wurtzite AlN (P63mc), C on N's site next to Hf on Al's site, charge -1, spin 1/2, about Cs symmetry, nucleus: Al with 4 N at 1.85 to 1.90 Å, 3.2 Å from the atom with the most spin, mean of 2 alike by HSE06 => quadrupole coupling eQVzz/h of ²⁷Al 2.29 MHz, field-gradient asymmetry η 0.54, net spin on the atom (in its Voronoi cell) 0.008 electrons, net s spin on the atom (in its PAW sphere) 0.003 electrons, net p spin on the atom (in its PAW sphere) 0.002 electrons, net d spin on the atom (in its PAW sphere) 0.001 electrons
corundum (aluminium oxide), Al-site Mn (MnAl), charge 0, spin 2, about C1 symmetry, nucleus: Al with 6 O at 1.85 to 1.97 Å, 2.81 Å from the atom with the most spin by DD-PBE0 on HSE06 geometries (remark: the sign means little, as η is near 1) => quadrupole coupling eQVzz/h of ²⁷Al 1.85 MHz